Computed values

Within HSE06, sulfur replacing nitrogen adjacent to lithium replacing aluminum in wurtzite AlN (charge +1, spin 1, about Cs symmetry, nucleus: N with 3 Al at 1.89 to 1.93 Å and 1 Li at 2.10 Å, with the most spin, mean of 2 alike) is found to have a spin-up minus spin-down p occupation in the atom's PAW sphere of 0.501 electrons.
Within r2SCAN+rVV10//rev-vdW-DF2, an adlayer of AlCl on Al/Cu-terminated η2-CuAl(001) (axes b < c < a) (1.23 nm² cell) (remark: not checked against measurements) is found to have an average E_ads at 0.8 adsorbates/nm², negative for exothermic adsorption of -2.16 eV, an average E_ads at 1.6 adsorbates/nm², negative for exothermic adsorption of -2.48 eV, an average E_ads at 2.4 adsorbates/nm², negative for exothermic adsorption of -2.49 eV, an average E_ads at 3.2 adsorbates/nm², negative for exothermic adsorption of -2.52 eV, an average E_ads at 4.1 adsorbates/nm², negative for exothermic adsorption of -2.53 eV and an average E_ads at 5.7 adsorbates/nm², negative for exothermic adsorption of -2.50 eV.
Niobium replacing hafnium adjacent to aluminum replacing hafnium in monoclinic HfO₂ (P2₁/c, #14) (charge +1, spin 1/2, about C1 symmetry, nucleus: Nb with 7 O at 1.94 to 2.27 Å, part of the defect, 4.04 Å from the atom with the most spin) was studied in HSE06 (remark: transition-metal guests' couplings missed their lab check; a lower, rearranged state exists), where its smallest-magnitude principal value of the ⁹³Nb hyperfine tensor equals 0.54 MHz, its principal component of A(⁹³Nb) with the second-largest absolute value equals 0.75 MHz, its largest-magnitude ⁹³Nb A-tensor eigenvalue equals 1.73 MHz and its A_iso,core(⁹³Nb) equals 0.04 MHz.
a freestanding rutile-type TiO₂ (P42/mnm) nanosheet with (110) faces and a thickness of 6 cation layers (2×1 cell, bare, doped with 1 La for Ti and 1 interstitial H per 38 Å² cell, dopants in the outermost cation layer) was studied in r2SCAN on r2SCAN+rVV10 geometries (remark: the same calculation in r2SCAN+rVV10 missed its lab check), where its E_seg vs. slab center (negative favors segregation) equals -1.733 eV per La.
gaseous Sn(OAc)2 (name: bis(acetato)tin) was studied in binary-encounter-Bethe (BEB) theory on G0W0 levels//ωB97X-D3(BJ) (remark: not checked against measurements), where its electron energy at which the ionization cross section peaks equals 82 eV.
Within G₀W₀@r2SCAN + r2SCAN relaxation energies, interstitial nickel in ordered ZnSe₀.₂₅S₀.₇₅ (P-43m, #215) (an ordered alloy) (remark: a lower state may be missing; less sure for a partly filled d or f shell; the host's gap may be too narrow; not converged with the cell's size; not checked against measurements) is found to have a trap level Et − Ev (1+/0) of 2.04 eV.
Within r²SCAN, indium vacancy with 2 incorporated hydrogen atoms near the interface of amorphous HfO₂ on amorphous In₂O₃ (0.8 Å into the amorphous In2O3 from interface 1) (remark: one site in one model; not checked against measurements) is found to have a ΔE_pass relative to H₂ molecules, EF at mid-gap of a-In₂O₃ (negative = exothermic) of -4.69 eV.
Within LDA + Kubo-Greenwood on PBEsol geometries, antisite disorder in RuAl (Pm-3m) (long-range order parameter 0.91, where 1 is ordered and 0 random, begun with parallel moments, atoms at rest, averaged over directions, two spin channels in parallel) (remark: not checked against measurements; spin mixing could raise it) is found to have a residual (zero-temperature) resistivity of 45.3 micro-ohm cm.
4-atom Nb nanocluster on adsorbate-free beta-Mo₂N(001) (lowest flat-lying form) was studied in GGA-PBEsol, where its minimum intra-cluster Nb-Nb bond length equals 2.57 Å, its d_min(N_surf) equals 2.02 Å, its Bader net charge on the supported cluster (positive = electron-deficient) equals 1.07 e, its μ_spin(cluster), Hirshfeld equals 0.0 Bohr magnetons and its metal–support adhesion energy of the whole cluster, with the free cluster held in its adsorbed shape (positive if bound) equals 13.71 eV.
Within r2SCAN+rVV10, a gain peak (mostly the umbrella of CH3 bonded to Si) in the infrared difference spectrum (after less before, reacting groups only, field normal to the surface, 20 cm-1 line width) of the step O-H* + SiMe3(OEt) → O-SiMe2(OEt)* + CH4 on α-cristobalite SiO₂(101) surface with 4.9 single silanol groups per nm² (1.6 nm² cell) (remark: not checked against measurements; the product may have lower forms) is found to have an IR intensity gain per cell, expressed as a single line of equal peak height of 38 km/mol.
Within r²SCAN, F on O's site in amorphous In-Zn oxide (In:Zn = 1:1) (charge +1, as a fluoride ion, with F bonded to Zn at 2.10 Å, In at 2.19 Å, In at 2.25 Å) (remark: a learned potential made the glass) is found to have a highest harmonic frequency from a partial Hessian of the defect atoms only of 370 1/cm and a net Bader charge of that fluorine atom of -0.80 e.
Within GGA-PBEsol, the band of the antisymmetric B-H stretch of BH2 bonded to B (one mode per cell) at the reacting site after the step Si-H* + B2H6 → Si-B2H5* + H2 on Si(100)-(2×1), with one H on each dimer atom (1.2 nm² cell) (remark: the product may have lower forms) is found to have a harmonic frequency of 2608 1/cm.
The band of the O-H stretch of weakly hydrogen-bonded OH bonded to In and Zn (one mode per cell) at the reacting site after the step O-H* + O-SiH2(NEt2)* → (O)2SiH2* + HNEt2 (earlier: SiH2(NEt2)2 binds at O-H and loses NEt2 as HNEt2) on a-InGaZnO₄ with 6.9 surface OH sites per nm² (1.2 nm² cell) was studied in r2SCAN+rVV10 (remark: such values missed their lab check in r2SCAN+rVV10; one small patch, and a learned potential made the glass; the product may have lower forms), where its harmonic frequency equals 3718 1/cm and its ν̃_harm with H replaced by ²H equals 2708 1/cm.
Within transition-state theory on r2SCAN+rVV10, a single Au adatom at an A step (with a square microfacet) of Zn(0001) (remark: this method missed its lab check on barriers; only a scale, as the barrier is under 3 kT) is found to have a hopping rate per path for step descent at 25 °C of 4e+11 s⁻¹, a hopping rate per path for step descent at 100 °C of 5e+11 s⁻¹, a hopping rate per path for step descent at 250 °C of 6.3e+11 s⁻¹ and a hopping rate per path for step descent at 400 °C of 7.3e+11 s⁻¹.
Within GGA-PBEsol, Mo substituting for Si at the coincidence interface of Si-terminated CoSi2(111) with N-terminated WC-type TaN(0001) (one solute atom per 0.86 nm², matched at 7:12 surface cells, rotated by 10.9°, TaN strained by -2.2% and -2.2%) (remark: the same calculation in r2SCAN missed its lab check; an idealized interface, with no sites tried inside the TaN; a lower structure may exist; the clean interface may be only metastable; the conductor would break within itself first; the fracture surfaces are metastable) is found to have a change in Griffith work of interfacial separation per solute atom (Rice-Wang, negative if embrittling), solute on the CoSi₂ fracture surface of 0.54 eV.
Within r²SCAN, an O atom (bonded to 2 Ga and 2 Zn at 1.89 to 2.18 Å) in amorphous indium gallium zinc oxide with an atomic ratio of In:Ga:Zn = 1:2:1 (defect-free, quenched sample 8) (remark: such values missed their lab check; a learned potential made the glass) is found to have a ¹⁷O QCC (C_Q) of 2.82 MHz and a ηQ of 0.65.
Within rev-vdW-DF2, scission of surface-bound Mo(CH₃)F₅ into surface-bound MoF₅ and CH₃ on Mo(111) (remark: this method puts whole depositions too far uphill) is found to have a reaction energy E_rxn, non-interacting separate adsorbates of -0.99 eV.
Within HSE06, F on N's site next to In on Ga's site in wurtzite GaN (P63mc) (charge +1, spin 1/2, about Cs symmetry, nucleus: Ga with 4 N at 1.93 to 1.97 Å, 5.52 Å from the atom with the most spin, mean of 2 alike) (remark: this charge is never the stable one; the isotropic part lacks core polarization) is found to have an A_iso(⁶⁹Ga) of 20.8 MHz and a Ga-69 dipolar hyperfine constant A_dip (A∥ = A_iso + 2A_dip) of 1.11 MHz.
Within r2SCAN+rVV10//rev-vdW-DF2, Ta(NH)I₄* → Ta(HI)NI₃* on the N-terminated ε-TaN(10-11) surface (remark: this method puts whole depositions too far uphill) is found to have a reaction energy E_rxn, non-interacting separate adsorbates of 1.37 eV.
An O atom (bonded to 1 In and 2 Ga; 2.66 Å from the defect) at an O vacancy with one H 4.1 Å away (charge +1; as H on metal; the missing O was bonded to 3 Ga; the metals nearest to the vacant site are Ga at 2.2 Å, Ga at 2.6 Å, Ga at 2.9 Å, Ga at 3.1 Å and Ga at 3.1 Å) in amorphous ternary oxide containing indium and gallium in a mole ratio of 1 to 5 was studied in r²SCAN (remark: such values missed their lab check; a learned potential made the glass), where its ¹⁷O QCC (C_Q) equals -3.93 MHz and its ηQ equals 0.83.
Within PBE0-D3(BJ)/SMD//B3LYP-D4, In-As bond oxidation in an aqueous medium with H₂O₂ as the oxidizing agent (InAs represented by an In(OH)₂(H₂O)-AsH₂ cluster) (6 further explicit waters, etchant at 1 mol/L, an alternative to the lowest path found, multistep oxidation) (remark: this method missed its lab check; the metal has fewer neighbors than in many solids, so may react far more easily than its film; the metal may hold too few waters; ωB97M-V's barriers on metals are below measured ones) is found to have a free energy of activation ΔG_act (25 °C, max. rise from reactants or any prior minimum) of 96.3 kJ/mol.
Within rev-vdW-DF2, the band of the wag of CH2 bonded to C and Ru (the higher in wavenumber of 2 such; one mode per cell) at the reacting site after the step Ru(dmbd)(CO)3 → Ru(dmbd)(CO)2* + CO (dmbd = 2,3-dimethylbutadiene) on β-Si₃N₄(0001) surface terminated with 6.0 NH₂ and 6.0 NH per nm² (1.5 nm² cell) (remark: not checked against measurements; the product may have lower forms) is found to have an infrared intensity per cell for polarization perpendicular to the surface of 0.1 km/mol.
Within r²SCAN, the Mn_Ru + C_i defect complex in Ru (P6₃/mmc, #194) (96-site supercell, 3.34 Å apart, sharing 3 host neighbours, C beside 6 Ru) is found to have a V_rel(pair) − ΣV_rel(isolated defects) of 0.0 Å3, a largest displacement among the host lattice atoms of 0.11 Å, a net Bader charge of manganese of 0.70 e, a closest Mn-Ru contact of 2.62 Å, a Mn off-site displacement of 0.04 Å and a net Bader charge of carbon of -0.84 e.
Within TASK on r2SCAN geometries, oxygen-doped AlSb (F-43m) with a dopant concentration of 2.7×10²⁰ atoms/cm³ (1.56% of the antimony replaced) (periodic array of neutral dopants, at the undoped r2SCAN+rVV10 lattice, site symmetry 3m, no spin-orbit coupling) (remark: not checked against measurements) is found to have an energy of the L valley above the CBM (undoped) of 0.373 eV, a change in L-valley energy upon doping, measured from the conduction band edge of 0.017 eV, a height of the zone-center valley above the bottom of the conduction band in the pure host of 0.956 eV and a doping shift ΔEΓ − ΔEc of the CB valley at Γ relative to the band edge of 0.012 eV.
the balanced reaction MoCl₅(g) + 11/3 SiH₃CH₃(g) → MoSi₂(s) + 5/3 SiCl₃CH₃(g) + 9/2 H₂(g) + 2 CH₄(g) was studied in CCSD(T) with measured sublimation enthalpies and rev-vdW-DF2's formation energy of the solid, where its enthalpy change of the reaction at 298 K equals -7.75 eV.
An O atom (bonded to 2 Si at 1.57 to 1.59 Å with an angle of 154°; 2.5 Å from the defect's centre; 3.4 Å into the amorphous SiO2 from the electrode's outer plane) at interstitial O (1.8 Å into the amorphous SiO2 from the electrode's outer plane) in a stack of amorphous SiO2 between TiN(001) electrodes with 1.7 more O per nm² was studied in LAK ΔSCF on r2SCAN geometries (remark: atoms' shifts narrowly missed their lab check; one small model of the interface; the oxide's binding energies are probably too high), where its Fermi-level-referenced O 1s binding energy (calibrated with one measured line) equals 532.50 eV.
A surface Ti atom (bonded to 5 O, and to Cl of the adsorbate; 0.8 Å below the adsorbate-free surface's top heavy atom; one of 3 alike) beside intact adsorbed ZrCl4 on clean anatase TiO₂(101) (coverage 0.86 per nm²) was studied in r2SCAN ΔSCF on r2SCAN+rVV10 geometries (remark: its lab check passed, but had no case like this; its calibration, in a metal, may not carry over; less sure, as electrons probably drifted into a level that the hole pulls down; less sure for a transition metal in a compound), where its Ti 2p3/2 core ionization energy (relative to the vacuum level of the surface with no adsorbate, calibrated using one experimental peak) equals 463.39 eV.
Within PBEsol on r2SCAN geometries, vacancy-mediated manganese diffusion in ZrSi₂ (Cmcm, #63) (on Zr's site, paired with a vacancy of Zr, axes c < a < b, rich limits set by the pure elements or spontaneous vacancies, ignoring other compounds) (remark: the same calculation in r2SCAN missed its lab check; diffusion in real samples may be far faster) is found to have an activation energy for diffusion including vacancy formation in the zirconium-rich limit of 7.41 eV and an activation energy for diffusion including vacancy formation in the silicon-rich limit of 5.13 eV.
Within r2SCAN+rVV10, one Ne atom on free-standing graphene with a trivacancy (remark: r2SCAN+rVV10 missed its lab check on the few such cases measured) is found to have an ETS − E_sheet − E_gas for permeation of 2.64 eV and an E_ads (physisorption, negative = bound) of -0.066 eV.
Within PBEsol ΔSCF on r2SCAN+rVV10 geometries, a C atom (in C7H9Ru; bonded to H, 2 C and Ru; one of 4 alike) of the adsorbed product of the step Ru(EtCp)2 → Ru(EtCp)* + EtCp* on (2×2) phase of fcc-site O on Ir(111) at 1/4 ML coverage (coverage 0.98 per nm²) (remark: its lab check passed, but had no case like this; the product may have lower forms) is found to have a C 1s BE (vs. EF, one-point calibration to experiment) of 284.43 eV.
An In atom (neighbours O at 2.11, 2.12, 2.14 and 2.36 Å; H at 1.78 Å; nearest metal Ga at 3.04 Å; 1.78 Å from the defect) at interstitial H (charge -1; as H on metal; nearest metals In at 1.8 Å, In at 2.0 Å, Ga at 2.4 Å, Ga at 3.3 Å and Ga at 3.6 Å) in amorphous In-Ga oxide (In:Ga = 2:1) was studied in LAK ΔSCF on r2SCAN geometries (remark: not checked against measurements; a learned potential made the glass; usually not the lowest form at this charge; without the cell's charged background, about 0.2 eV higher per unit of positive charge), where its In 3d binding energy relative to the average for indium in the defect-free film equals -0.02 eV.
Within RPBE on r2SCAN geometries, vacancy-mediated iron diffusion in TiB₂ (P6/mmm, #191) (on Ti's site, paired with a vacancy of Ti) (remark: the same calculation in r2SCAN missed its lab check; may not be converged with the cell's size) is found to have a diffusion activation energy at constant vacancy concentration of 4.89 eV.